Calculated properties

| crystal | case | functional | remark | result |
|---|---|---|---|---|
| Ge-Ge bond cleavage in Ge(GeH3)(OH)F-GeH3 (a cluster model of germanium) by HF2⁻ in aqueous solution | 3 further explicit waters, etchant at 1 mol/L, associative path | ωB97M-V/SMD//B3LYP-D4 | this method missed its lab check; no saddle was found, so a constrained structure stands in for it | relative Gibbs energy of TS2 (Ge-Ge cleavage, 25 °C, separated reactants = 0) 121.0 kJ mol⁻¹ |
| oxidation of the In–As bond in the InAs cluster model In(OH)2(H2O)-AsH2 by Cl2 in aqueous solution | 3 further explicit waters, etchant at 1 mol/L, multistep oxidation | LC-ωPBE-D3(BJ)/SMD//B3LYP-D4 | this method missed its lab check; no saddle was found, so a constrained structure stands in for it; includes the metal's uptake of water; the metal may hold too few waters | Gibbs energy at 25 °C of the second transition state, where the arsenic–oxygen bond forms, referenced to infinitely separated reactants -262.9 kJ mol⁻¹; Gibbs free energy of TS3 (In-As bond cleavage) relative to the separated reactants at 25 °C -262.0 kJ mol⁻¹ |
| the aqueous cleavage of the Si-C bond of Si(OH)3-CH3 (a cluster model of a low-k organosilicate) by acid hydrolysis with H3O⁺ | 4 further explicit waters, etchant at 1 mol/L, dissociative path | LC-ωPBE-D3(BJ)/SMD//B3LYP-D4 | this method missed its lab check; in ωB97M-V/SMD it lies below a neighboring minimum, so is no barrier from that side; probably too high, as the hydronium must stay beside the bond | ΔG of TS2 vs. separated reactants (H transfer, 25 °C) 130.2 kJ mol⁻¹ |
| the aqueous cleavage of the Si-O bond of Si(OH)3-OSiH3 (a cluster model of SiO2) by H3PO4 | 6 further explicit waters, etchant at 1 mol/L, associative path | LC-ωPBE-D3(BJ)/SMD//B3LYP-D4 | this method missed its lab check; in ωB97M-V/SMD it lies below a neighboring minimum, so is no barrier from that side | ΔG of TS2 vs. separated reactants (H transfer, 25 °C) 60.2 kJ mol⁻¹ |
| the aqueous oxidation of the Si-Si bond of Si(OH)3-SiH2PH2 (a cluster model of phosphorus-doped silicon) by peracetic acid | 3 further explicit waters, etchant at 1 mol/L, multistep oxidation | ωB97M-V/C-PCM//B3LYP-D4 | this method missed its lab check; in ωB97M-V/SMD it lies below a neighboring minimum, so is no barrier from that side | ΔG of TS2 vs. separated reactants (H transfer, 25 °C) 58.3 kJ mol⁻¹ |
| aqueous cleavage of the Si-O bond of Si(OH)3-OC(O)CH3 (a cluster model of deposited SiO2) by HF with H3O⁺ | 3 further explicit waters, etchant at 1 mol/L, its parts already together, associative path | ωB97M-V/C-PCM//B3LYP-D4 | this method missed its lab check; in ωB97M-V/SMD it lies below a neighboring minimum, so is no barrier from that side | Gibbs free energy of TS2 (Si–O bond cleavage) relative to the separated reactants at 25 °C 2.0 kJ mol⁻¹ |
| the aqueous cleavage of the In-O bond of In(OH)2(H2O)-OZn(OH)(H2O)2 (a cluster model of an oxide of In, Ga, Zn or Sn, such as IGZO or ITO) by H2O2 (keeping its O-O bond) | 3 further explicit waters, etchant at 1 mol/L, a path on which the metal first binds the new group | r2SCAN-D4/SMD//B3LYP-D4 | this method missed its lab check; in ωB97M-V/SMD it lies below a neighboring minimum, so is no barrier from that side; includes the metal's uptake of water; the metal may hold too few waters; forms with a further bridge, which can be much lower, were left out | ΔG of TS2 vs. separated reactants (H transfer, 25 °C) -30.5 kJ mol⁻¹ |
| the aqueous cleavage of the Si-Si bond of SiH3-SiH3 (a cluster model of silicon) by F⁻ | 6 further explicit waters, etchant at 1 mol/L, associative path | ωB97M-V/C-PCM//B3LYP-D4 | this method missed its lab check; no saddle was found, so a constrained structure stands in for it | relative Gibbs energy of TS2 (Si-Si cleavage, 25 °C, separated reactants = 0) 82.4 kJ mol⁻¹; Gibbs free energy of TS3 (Si-O bond formation) relative to the separated reactants at 25 °C 78.7 kJ mol⁻¹ |
| aqueous-phase reaction of H2O with Ge(GeH3)(OH)2-GeH3 (Ge cluster model) that breaks the Ge-Ge bond | 6 further explicit waters, in pure water, direct path with no adduct | r2SCAN-D4/SMD//B3LYP-D4 | this method missed its lab check; in ωB97M-V/SMD it lies below a neighboring minimum, so is no barrier from that side | ΔG of TS2 vs. separated reactants (H transfer, 25 °C) 99.4 kJ mol⁻¹ |
| wet-etch step in which aqueous F⁻ breaks the Si-O bond of the SiO2 cluster model SiF3-OSiH3 | no further explicit waters, etchant at 1 mol/L, associative path | r2SCAN-D4/SMD//B3LYP-D4 | this method missed its lab check; no saddle was found, so a constrained structure stands in for it; with so few waters the separated reactants lie too high, so the etchant seems too reactive | Gibbs free energy of TS2 (Si–O bond cleavage) relative to the separated reactants at 25 °C 21.1 kJ mol⁻¹ |
| the aqueous cleavage of the Al-O bond of Al(OH)2(H2O)-OAl(OH)2(H2O) (a cluster model of Al2O3) by HCl | 3 further explicit waters, etchant at 1 mol/L, its parts already together, a path on which the metal first binds the new group | ωB97M-V/C-PCM//B3LYP-D4 | this method missed its lab check; the vibrations don't confirm a saddle; includes the metal's uptake of water; the metal may hold too few waters; forms with a further bridge, which can be much lower, were left out | Gibbs free energy of TS2 (Al–O bond cleavage) relative to the separated reactants at 25 °C -18.8 kJ mol⁻¹ |
| the aqueous cleavage of the Ge-H bond of GeH3-H by OH⁻ with N(CH3)4⁺ | 3 further explicit waters, etchant at 1 mol/L, its parts already together, associative path | ωB97M-V/SMD//B3LYP-D4 | this method missed its lab check; no saddle was found, so a constrained structure stands in for it | Gibbs free energy of TS2 (Ge–H bond cleavage) relative to the separated reactants at 25 °C 112.4 kJ mol⁻¹ |
| oxidation of the In–P bond in the InP cluster model In(OH)2(H2O)-PH2 by Br2 in aqueous solution | 3 further explicit waters, etchant at 1 mol/L, multistep oxidation | ωB97M-V/SMD//B3LYP-D4 | this method missed its lab check; no saddle was found, so a constrained structure stands in for it; in ωB97M-V/SMD it lies below a neighboring minimum, so is no barrier from that side; includes the metal's uptake of water; the metal may hold too few waters | Gibbs energy at 25 °C of the second transition state, where the phosphorus–bromine bond forms, referenced to infinitely separated reactants -167.9 kJ mol⁻¹ |
| attack of H3PO4 on Sn(OH)3-OSn(OH)2CH3 (a cluster representing a tin-oxo resist) that breaks the Sn–O bond in water | 3 further explicit waters, etchant at 1 mol/L, a path on which the metal first binds the new group | PBE0-D3(BJ)/SMD//B3LYP-D4 | this method missed its lab check; no saddle was found, so a constrained structure stands in for it; includes the metal's uptake of water; the metal may hold too few waters; forms with a further bridge, which can be much lower, were left out | Gibbs free energy of TS2 (Sn–O bond cleavage) relative to the separated reactants at 25 °C -41.3 kJ mol⁻¹ |
| hydrolysis of the Ga–As bond in the GaAs cluster model Ga(OH)2(H2O)-AsH2 by H2O in aqueous solution | no further explicit waters, etchant at 1 mol/L, hydrolysis | PBE0-D3(BJ)/SMD//B3LYP-D4 | this method missed its lab check; includes the metal's uptake of water; the metal may hold too few waters | Gibbs free energy of TS2 (Ga–As bond cleavage) relative to the separated reactants at 25 °C 37.5 kJ mol⁻¹ |
| wet-etch step in which aqueous NH2O⁻ cleaves the Ge-H bond of the Ge cluster model GeH2(GeH3)-H | 3 further explicit waters, etchant at 1 mol/L, associative path | r2SCAN-D4/SMD//B3LYP-D4 | this method missed its lab check; no saddle was found, so a constrained structure stands in for it | Gibbs free energy of TS2 (Ge–H bond cleavage) relative to the separated reactants at 25 °C 121.1 kJ mol⁻¹ |
| Si–Cl bond-breaking reaction in water between HF and the Si(SiH3)3–Cl cluster model of halogen-etched Si | 3 further explicit waters, etchant at 1 mol/L, associative path | r2SCAN-D4/SMD//B3LYP-D4 | this method missed its lab check; no saddle was found, so a constrained structure stands in for it | Gibbs free energy of TS2 (Si–Cl bond cleavage) relative to the separated reactants at 25 °C 16.6 kJ mol⁻¹ |
| the aqueous cleavage of the Y-O bond of YF2(H2O)-OY(OH)2(H2O) (a cluster model of Y2O3) by H2O2 (keeping its O-O bond) | 3 further explicit waters, etchant at 1 mol/L, a path on which the metal first binds the new group | ωB97M-V/C-PCM//B3LYP-D4 | this method missed its lab check; in ωB97M-V/SMD it lies below a neighboring minimum, so is no barrier from that side; includes the metal's uptake of water; the metal may hold too few waters; forms with a further bridge, which can be much lower, were left out | ΔG of TS2 vs. separated reactants (H transfer, 25 °C) -134.4 kJ mol⁻¹; ΔG(separated reactants → H-transfer TS3) at 25 °C -150.5 kJ mol⁻¹ |
| the aqueous cleavage of the Si-Ge bond of SiH-Ge at a corner of a ten-atom cage cut from silicon and capped with H, as on a (111) face, with Si elsewhere (a cluster model of SiGe) by HF2⁻ | 3 further explicit waters, etchant at 1 mol/L, associative path | PBE0-D3(BJ)/SMD//B3LYP-D4 | this method missed its lab check; no saddle was found, so a constrained structure stands in for it | Gibbs free energy of TS2 (Si–Ge bond cleavage) relative to the separated reactants at 25 °C 100.2 kJ mol⁻¹ |
| acid hydrolysis of the B-O bond in B(OH)2-OSi(OH)3 (a borosilicate glass cluster model) with H3O⁺ in aqueous solution | 2 further explicit waters, etchant at 1 mol/L, associative path | DLPNO-CCSD(T)/CBS//B3LYP-D4 plus ωB97M-V/SMD solvation | this method missed its lab check; in ωB97M-V/SMD it lies below a neighboring minimum, so is no barrier from that side; a structure keeps a stray imaginary mode; probably too high, as the hydronium must stay beside the bond | ΔG of TS2 vs. separated reactants (H transfer, 25 °C) 66.5 kJ mol⁻¹ |
| Ge–Ge bond breaking in Ge(OGeH3)3–GeH3 by HF2⁻ in aqueous medium, a molecular model of germanium covered by its native oxide | 3 further explicit waters, etchant at 1 mol/L, associative path | PBE0-D3(BJ)/SMD//B3LYP-D4 | this method missed its lab check; no saddle was found, so a constrained structure stands in for it | relative Gibbs energy of TS2 (Ge-Ge cleavage, 25 °C, separated reactants = 0) 146.5 kJ mol⁻¹ |
| Si-Si bond-breaking attack of OH⁻(aq) on the Si(OH)3-Si(SiH3)3 cluster model of silicon | 3 further explicit waters, etchant at 1 mol/L, associative path | LC-ωPBE-D3(BJ)/SMD//B3LYP-D4 | this method missed its lab check; in ωB97M-V/SMD it lies below a neighboring minimum, so is no barrier from that side | relative Gibbs energy of TS2 (Si-Si cleavage, 25 °C, separated reactants = 0) 20.8 kJ mol⁻¹ |
| Si-Br hydrolysis of Si(SiH3)3-Br by H2O (halogen-etched Si cluster model, aqueous) | 4 further explicit waters, in pure water, associative path | ωB97M-V/C-PCM//B3LYP-D4 | this method missed its lab check; in ωB97M-V/SMD it lies below a neighboring minimum, so is no barrier from that side | Gibbs free energy of TS2 (Si–Br bond cleavage with H transfer) relative to the separated reactants at 25 °C 11.5 kJ mol⁻¹ |
| the aqueous cleavage of the Si-O bond of SiF3-OSi(OH)3 (a cluster model of SiO2) by acid hydrolysis with H3O⁺ | 4 further explicit waters, etchant at 1 mol/L, associative path | ωB97M-V/C-PCM//B3LYP-D4 | this method missed its lab check; in ωB97M-V/SMD it lies below a neighboring minimum, so is no barrier from that side; probably too high, as the hydronium must stay beside the bond | ΔG of TS2 vs. separated reactants (H transfer, 25 °C) 52.0 kJ mol⁻¹ |
| Si(CH3)2-O Si-O bond of the ring Si(CH3)2O(SiH2O) (a low-k organosilicate cluster model) cleaved by HF2⁻ in water | 3 further explicit waters, etchant at 1 mol/L, associative path | r2SCAN-D4/SMD//B3LYP-D4 | this method missed its lab check; no saddle was found, so a constrained structure stands in for it | Gibbs free energy of TS2 (Si–O bond cleavage) relative to the separated reactants at 25 °C 14.1 kJ mol⁻¹ |
| the aqueous cleavage of the Si-O bond of Si(OH)3-OSi(OH)F2 (a cluster model of SiO2) by water (helped by H3PO4) | 3 further explicit waters, etchant at 1 mol/L, associative path | r2SCAN-D4/SMD//B3LYP-D4 | this method missed its lab check | ΔG of TS2 vs. separated reactants (H transfer, 25 °C) 53.8 kJ mol⁻¹; ΔG of the second intermediate vs. separated reactants (adduct, 25 °C) 51.2 kJ mol⁻¹ |
| cleavage of the Si–N bond by HF in water for the SiF3-N(CH3)SiH3 cluster model of SiCN | 3 further explicit waters, etchant at 1 mol/L, associative path | LC-ωPBE-D3(BJ)/SMD//B3LYP-D4 | this method missed its lab check; in ωB97M-V/SMD it lies below a neighboring minimum, so is no barrier from that side | ΔG of TS2 vs. separated reactants (H transfer, 25 °C) 8.2 kJ mol⁻¹ |
| oxidation of the Si-Si bond in the silicon cluster model SiF3-SiH2OH by H2O2 in aqueous solution | 3 further explicit waters, etchant at 1 mol/L, multistep oxidation | PBE0-D3(BJ)/SMD//B3LYP-D4 | this method missed its lab check; in ωB97M-V/SMD it lies below a neighboring minimum, so is no barrier from that side | ΔG of TS2 vs. separated reactants (H transfer, 25 °C) 18.5 kJ mol⁻¹ |
| cleavage of the Hf–O bond by H3PO4 in water for the Hf(OH)F2-OHf(OH)3 cluster model of HfO2 | 3 further explicit waters, etchant at 1 mol/L, a path on which the metal first binds the new group | ωB97M-V/SMD//B3LYP-D4 | this method missed its lab check; in ωB97M-V/SMD it lies below a neighboring minimum, so is no barrier from that side; includes the metal's uptake of water; the metal may hold too few waters; forms with a further bridge, which can be much lower, were left out | ΔG of TS2 vs. separated reactants (H transfer, 25 °C) -131.5 kJ mol⁻¹ |
| aqueous cleavage of the Si-H bond of Si(OH)-H on an edge of a ten-atom cage cut from silicon and capped with H, as on a (100) face (a cluster model of silicon) by water (helped by NH3) | 3 further explicit waters, etchant at 1 mol/L, associative path | LC-ωPBE-D3(BJ)/SMD//B3LYP-D4 | this method missed its lab check; no saddle was found, so a constrained structure stands in for it | Gibbs free energy of TS2 (Si–H bond cleavage) relative to the separated reactants at 25 °C 75.8 kJ mol⁻¹ |
| the aqueous cleavage of the Si-Si bond of SiHF-Si on an edge of a ten-atom cage cut from silicon and capped with H, as on a (100) face (a cluster model of silicon) by F⁻ with NH4⁺ | 3 further explicit waters, etchant at 1 mol/L, its parts already together, associative path | ωB97M-V/SMD//B3LYP-D4 | this method missed its lab check; no saddle was found, so a constrained structure stands in for it; in ωB97M-V/SMD it lies below a neighboring minimum, so is no barrier from that side | relative Gibbs energy of TS2 (Si-Si cleavage, 25 °C, separated reactants = 0) 45.1 kJ mol⁻¹ |
| aqueous-phase peracetic acid oxidation of the Si-Ge bond in a Si(OH)3-Ge(GeH3)3 cluster representing SiGe | 3 further explicit waters, etchant at 1 mol/L, multistep oxidation | LC-ωPBE-D3(BJ)/SMD//B3LYP-D4 | this method missed its lab check; in ωB97M-V/SMD it lies below a neighboring minimum, so is no barrier from that side | ΔG of TS2 vs. separated reactants (H transfer, 25 °C) 59.3 kJ mol⁻¹ |